First-principles data

Q: What does TASK give for interstitial O near SiO2-covered polar faces of Al0.25Ga0.75N (0.3 Å into the amorphous SiO2 from interface 2, the N face, (000-1), of Al0.25Ga0.75N against SiO2, bonded to 1 Ga + 1 O + 1 Si at charge +2, bonded to 1 Ga + 1 Si at charge -2) (remark: one site in one model; the defect moves or rebonds away from this site; its depth differs with its charge; the same calculation in HSE06 missed its lab check)?
A: The effective electron correlation energy, U_eff, of the defect in charge state 0 is 2.73 eV.

Task: estimate the HSE06-D3(BJ)//r²SCAN+rVV10 with a ωB97M-V cluster correction result for the etch step (*Si)Si(OH)3 + H2O(g) + H2O(g) → *SiH + H2O(g) + Si(OH)4(g) (H2O breaking the last Si-Si back bond, with a second H2O as the proton's relay; once the site has reacted with 2 H2O) on Si(110), with one H on each top Si atom (1.25 nm² cell) (remark: not checked against measurements).
Answer: E_coads (both molecules before reaction, negative when bound) -0.95 eV

Task: estimate the rev-vdW-DF2//r²SCAN+rVV10 result for the reaction Et* + H* → C2H6 (ligand's removal by adsorbed hydrogen; following C2H6 → Et* + H*) on pristine Pt(111) surface (1.07 nm² cell) (remark: not checked against measurements; its electronic state is in doubt).
Answer: reaction energy with products at infinite separation 0.43 eV, ΔE_r to the adsorbed product state, prior to desorption 0.15 eV and product desorption energy 0.28 eV

Q: What does LAK on r²SCAN geometries give for InAlP2 (space group P-4m2) with 12.5% of the In atoms replaced by Ge (1.4×10²¹ cm⁻³) (ordered alloy, periodic array of neutral dopants, at the undoped r2SCAN lattice, no spin-orbit coupling) (remark: not checked against measurements; one dopant per cell can't show mixed charge states)?
A: The ratio of free-carrier concentration in the host bands to dopant concentration is 0.00.

Q: What does r²SCAN+rVV10 give for the reaction Si-N + HBr → Si-Br + H-N of one molecule with one Si-N bond in Hf2Si2O5N2 in non-crystalline form (at one 1.69 Å bond picked for a low transition state, with the attacked Si bonded to 3 O and 1 N, and the leaving N to 1 Si and 3 Hf at angles of 95°, 97° and 138° to the bond, before the molecule comes) (remark: a learned potential made the glass)?
A: The Bader effective charge of the Si being attacked is 3.18 e and the leaving N Bader charge is -1.96 e.

Task: estimate the RPBE on r²SCAN geometries result for Y diffusion via vacancies in AlNi (Pm-3m) (starting from Y on Ni's site and a vacancy of Ni, whose lowest pair has Y moved to Al's site) (remark: not checked against measurements; an upper bound; activation energies built on it missed their lab check).
Answer: E_m (3D) 2.43 eV and energy of the highest solute–vacancy exchange transition state above the lowest-energy solute–vacancy pair 0.63 eV

Task: estimate the LAK on r²SCAN geometries result for Si3Ge (space group P-4m2) in which In replaces 0.521% of the Si atoms (1.9×10²⁰ cm⁻³) (ordered alloy, periodic array of neutral dopants, site beside 2 Si and 2 Ge, at the undoped r2SCAN lattice, site symmetry mm2, no spin-orbit coupling) (remark: not checked against measurements; another form is close in energy, and other methods may prefer it; the Fermi level is uncertain).
Answer: valence band maximum relative to the Fermi level 0.074 eV and conduction band minimum relative to the Fermi level 0.927 eV

Task: estimate the HSE06 on r²SCAN geometries result for an added Co atom in a-HfAl2O5 (charge +2, Fermi level at mid-gap, mean over cells' lowest sites) (remark: not checked against measurements; a learned potential made the glass).
Answer: solution energy relative to a free Co atom -4.01 eV

Task: estimate the r2SCAN meta-GGA result for P63mc GaN containing 1.2×10²¹ cm⁻³ of Cl_N substitutional defects (2.78% of N sites) (periodic array of neutral dopants, at the undoped r2SCAN lattice) (remark: not checked against measurements).
Answer: mean lattice strain Δa/a on cell relaxation 0.936 %, lattice strain Δc/c₀ at zero stress 1.138 %, lattice strain perpendicular to the c axis upon cell relaxation 0.836 %, (Δa/a)/N_dopant 7.67 Å3 and theoretical lattice-strain component of ΔE_g upon doping -0.198 eV

Task: estimate the rev-vdW-DF2 result for the loss of one O atom from adsorbed CHCO to the Rh(100) surface, leaving CHC* and O*.
Answer: length of the breaking C-O bond in the transition state 1.85 Å, modulus of the imaginary harmonic frequency of the transition structure on a rigid slab 520 cm⁻¹, net Bader charge on the adsorbate in the activated complex -0.92 e and ZPVE correction to the forward barrier height -0.05 eV

Task: estimate the rev-vdW-DF2 result for SiH3SiH2SiH2 on the Si-terminated (10-12) surface of NbSi2 precovered with 5.2 I/nm² (1.53 nm² cell) (remark: the layer rearranges into a higher form than its reference, and a lower one may exist).
Answer: shortest Si_ads–Si_surf distance 2.32 Å, minimum adsorbate–surface Si–Nb distance 2.95 Å, minimum adsorbate–surface H–Nb distance 2.06 Å, longest intra-adsorbate Si-H bond length 1.60 Å and longest Si-Si bond length in the adsorbate 2.36 Å

Q: What does HSE06 on r²SCAN geometries give for an O atom (neighbours Zn at 1.98 Å (which has 4 O), In at 2.18 Å (5 O), In at 2.23 Å (6 O), In at 2.29 Å (5 O); 2.73 Å from the defect) at an O vacancy with one H 2.4 Å away (charge 0; as H on metal; the missing O was bonded to 2 In, 1 Ga and 1 Zn; the metals nearest to the vacant site are In at 2.0 Å, In at 2.0 Å, In at 2.6 Å, In at 3.3 Å and Ga at 3.5 Å) in amorphous In-Ga-Zn-O (In:Ga:Zn = 5:1:3) (remark: not checked against measurements; a learned potential made the glass; the structure isn't a minimum in HSE06; it may ionize in a larger cell; this form is never the stable one in HSE06)?
A: The contact hyperfine parameter for O-17 is -113 MHz, the smallest-magnitude principal value of the ¹⁷O hyperfine tensor is -102 MHz, the ¹⁷O hyperfine principal value (intermediate in magnitude) is -103 MHz and the largest-magnitude principal value of the ¹⁷O hyperfine tensor is -134 MHz.

Q: What does r²SCAN molecular dynamics give for a lattice N atom given an initial recoil energy in BN (F-43m) (bonded to 4 B, 184-atom cell at 0 K, kicked along [0.75 0.4 1], 54° from pointing at a bonded neighbour, on a line that passes 0.9 Å from the N atom 2.4 Å ahead, one trajectory after a recoil of 32.6 eV)?
A: The potential energy relative to the perfect crystal at 2.66 fs is 4.50 eV, the potential energy relative to the perfect crystal at 3.74 fs is 7.71 eV, the potential energy relative to the perfect crystal at 5.46 fs is 12.66 eV, the potential energy relative to the perfect crystal at 8.05 fs is 18.73 eV, the potential energy relative to the perfect crystal at 12.15 fs is 21.36 eV and the potential energy relative to the perfect crystal at 17.72 fs is 20.90 eV.

Task: estimate the RPBE on rescaled r²SCAN geometries result for N interstitial migration in TiRu (Pm-3m) (remark: not checked against measurements).
Answer: migration barrier for 3D diffusion without ZPE correction 1.82 eV and E_m for 3D diffusion (incl. r2SCAN ZPE) 1.79 eV

Q: What does DD-r²SCAN give for a Li–Li defect pair (Li_i–Li_Zn) in ZnO (in its lowest form at each charge) (remark: not checked against measurements)?
A: The algebraically smallest eigenvalue of P_ij, the elastic dipole tensor, in the 0 charge state (positive if the crystal expands) is 1.3 eV, the intermediate principal elastic dipole component, charge 0 (sign convention: positive = expansive) is 1.9 eV and the largest principal value of the elastic dipole tensor in charge state 0 (positive for lattice expansion) is 3.0 eV.

Task: estimate the r2SCAN meta-GGA result for InGaZnO4 (R3m) with Lu on 6.25% of the Ga sites (7.7×10²⁰ cm⁻³) (crystal with Ga and Zn in separate layers, periodic array of neutral dopants, at the undoped r2SCAN lattice) (remark: not checked against measurements).
Answer: mean lattice strain Δa/a on cell relaxation 0.257 %, lattice strain Δc/c₀ at zero stress 0.293 %, lattice strain perpendicular to the c axis upon cell relaxation 0.239 %, (Δa/a)/N_dopant 3.35 Å3 and theoretical lattice-strain component of ΔE_g upon doping -0.031 eV

Q: What does RPBE//rev-vdW-DF2 give for dissociation of adsorbed CH3CHCH2N(CH3)CH3 into CH3N(CH3)CH2CHCH2* and H* on Al-terminated Ni2Al3(10-11) (remark: not checked against measurements)?
A: The reaction energy at infinite separation of the adsorbed species is -0.07 eV.

Task: estimate the transition-state theory on r²SCAN+rVV10 result for the etch step (*N)2(*NH)Si(OCH3) + HF(g) + H2O(g) → (*N)2SiF(OCH3)···*NH2 + H2O(g) (HF adding across the Si-N back bond (to *NH), with H2O as the proton's relay) on β-Si3N4(0001) with 6.0 × 10¹⁴ NH2/cm² and 6.0 × 10¹⁴ NH/cm² (1.50 nm² cell) (remark: this method missed its lab check on barriers; the products lie above the transition state).
Answer: log10 of the rate constant in s⁻¹ for reaction from the adsorbed state at 25 °C -9.2, log10 of the rate constant in s⁻¹ for reaction from the adsorbed state at 250 °C 0.1 and log10 of the rate constant in s⁻¹ for reaction from the adsorbed state at 600 °C 5.1

Task: estimate the r2SCAN meta-GGA result for O bound to the Ti vacancy in TaTiN2 (I4_1/amd) (remark: not checked against measurements; the real crystal is probably full of vacancies, unlike this ideal one).
Answer: log10 of the vacancy-to-host-atom ratio at which half of the oxygen is trapped at 100 °C -11.5, log10 of the vacancy-to-host-atom ratio at which half of the oxygen is trapped at 400 °C -6.8 and log10 of the vacancy-to-host-atom ratio at which half of the oxygen is trapped at 800 °C -4.7

Task: estimate the HSE06 hybrid DFT result for tetragonal (P42/nmc) HfO2 co-doped with 6.25 at.% Ca and 12.5 at.% Nb (cation basis) (stress-free, one quasi-random Hf26Nb4Ca2O64 cell) (remark: the same calculation in r2SCAN+rVV10 missed its lab check; the tetragonal cell is distorted, and is tetragonal only on average; the cell is held, and may deform if free).
Answer: ⟨ε^S⟩, static relative permittivity 49.4, lowest principal static dielectric constant at constant strain 18.6, ε_2^S (static, ε_1^S ≤ ε_2^S ≤ ε_3^S, principal values) 42.7 and highest principal component of the static clamped-strain permittivity 86.9

Q: What does BEEF-vdW on rev-vdW-DF2 geometries give for an ordered monolayer of the alkyne C6H10 (R-C≡CH → RCC* + ½ H2, R = butyl) on clean gold (111) surface (5.49 molecules per nm², 2 per cell) (remark: this kind of calculation missed its lab check; such changes were mostly too negative; without the herringbone reconstruction)?
A: The work function change upon coating is -2.07 eV.

Q: What does RPBE give for a periodically ordered alloy containing 1 O_N per 8 N lattice sites in TiN (Fm-3m) (neutral Ti8N7O cell of symmetry Fm-3m, in tension along [100], other stresses relaxed)?
A: The true tensile stress σ at ε = 15% is 23.7 GPa.

Q: What does DFT (PBEsol) give for H atom adsorption on the (111) surface of Ir (Fm-3m) (unreconstructed, with the B step (close-packed, with a triangular microfacet), on the vicinal (332) surface with terraces 12.5 Å wide, one H per 8.1 Å of step, with H at the step, bonded to 1 Ir of the step's edge) (remark: not checked against measurements)?
A: The energy relative to the most stable terrace site is -0.04 eV.

Q: What does BEEF-vdW on rev-vdW-DF2 geometries give for an ordered monolayer of the phosphonic acid C18H39O3P (R-PO(OH)2 → RPO3* + H2, R = octadecyl) on clean ruthenium (0001) surface (3.97 molecules per nm², 1 per cell) (remark: this kind of calculation missed its lab check; such changes were mostly too negative)?
A: The work function change upon coating is -0.90 eV.

Task: estimate the rev-vdW-DF2 on r²SCAN+rVV10 geometries result for the reaction Hf-O + H2S → Hf-SH + H-O of one molecule with one Hf-O bond in HfSiO4 in non-crystalline form (at one 2.02 Å bond picked as typical, with the attacked Hf bonded to 6 O, and the leaving O to 3 Hf at angles of 113° and 147° to the bond) (remark: the same calculation in r2SCAN+rVV10 missed its lab check on reaction energies; a learned potential made the glass; other bonds change too; the search is unsure in glasses with a metal; the attacked bond doesn't fully break; includes a lasting rearrangement of the glass).
Answer: energy change on reaction, starting from the free gas and the gas-free glass (negative when favoured) 0.82 eV

Q: What does PBEsol on HSE06 geometries give for Co in an interstitial position (Co_i) in α-Al2O3 (charge 0, spin 1/2, about C1 symmetry, nucleus: Al with 5 O at 1.81 to 2.22 Å and 1 Co at 2.07 Å, 2.07 Å from the atom with the most spin) (remark: this charge is never the stable one)?
A: The ²⁷Al nuclear quadrupole coupling constant (NQCC) is -17.5 MHz and the atomic spin population (Voronoi partitioning) is -0.039 electrons.

Q: What does r²SCAN+rVV10 give for CuInP2Se6 monolayer, CuInP2S6 structure type (at +1% biaxial strain, uniform polarization reversal at fixed lattice) (remark: not checked against measurements)?
A: The energy barrier for polarization switching is 136.56 meV per 10-atom cell.

Task: estimate the ωB97X-D3(BJ) result for the gas-phase ligand exchange Ru(acac)2(CO)2 + SiH(CH3)3 → RuH(acac)(CO)2 + Si(CH3)3(OC(CH3)(CHC(CH3)(O))) (acac: acetylacetonate).
Answer: ΔS_rxn at 298 K and 1 bar 44.3 J/(mol K) and ZPE correction to ΔH_rxn -2.2 kJ/mol

Task: estimate the ωB97X-D3(BJ) result for the gas-phase protolysis MoHCp2F + HF → MoCp2F2 + H2.
Answer: length of the newly formed Mo–F bond in the first product 1.98 Å, MBO of the newly formed Mo–F bond in product 1 0.74, Hirshfeld atomic charge of molybdenum in product 1 0.60 e, H–H bond distance (new bond, second product) 0.76 Å and Mayer BO (new H-H bond, product 2) 1.00

Task: estimate the RPBE//r²SCAN+rVV10 result for the reaction Ba(OCH3)* + F* + CH3OH(g) → Ba(OCH3)2* + HF(g) at a top Ba atom (originally bonded to 7 F) on (111) BaF2 (1.48 nm² cell) (remark: not checked against measurements).
Answer: reaction energy ΔE for taking up the ligand 1.09 eV

Q: What does r²SCAN with a full core hole give for an O atom (neighbours Ga at 1.87 Å (which has 4 O), Zn at 1.96 Å (4 O), Zn at 2.03 Å (4 O), Zn at 2.12 Å (4 O); 2.69 Å from the defect) at an O vacancy (charge +2; the missing O was bonded to 1 Ga and 2 Zn; nearest metals Zn at 2.3 Å, Zn at 2.6 Å, Ga at 2.9 Å, Zn at 3.1 Å and Zn at 3.1 Å) in a-GaZnO (Ga:Zn = 1:2) (remark: such values missed their lab check; a learned potential made the glass)?
A: The O K-edge XANES onset shift (same atom, with defect minus without) is 0.22 eV and the O K-edge absorption centroid shift relative to the same atom without the defect is 0.01 eV.

Task: estimate the RPBE//r²SCAN+rVV10 result for the reaction H(surface) + HCl(g) → Cl(surface) + H2(g) on partially Cl-substituted Ge(110):H (one H per top Ge atom, 8.8 H nm⁻² exchanged for Cl) (1.36 nm² cell) (remark: r2SCAN+rVV10 missed its lab check on metals).
Answer: cumulative average reaction energy up to this coverage, starting from zero -0.17 eV and mean reaction energy between 6.6 nm⁻² and this coverage 0.22 eV